Calculated properties

r2SCAN predicts that a 2D form of monoclinic NbMo4SSe9 (space group Cm) (thickness of 2 layers) has a density of states N(E) averaged over approximately EF ± 0.2 eV of 0.353 states/eV per atom.
PBEsol+DMFT predicts that Br_N in WC-type MoN (5.56% Br-doped) has a largest paramagnetic-state d-shell local moment at long times of 0.111 μB and a max. d-shell μ_inst of 1.732 μB.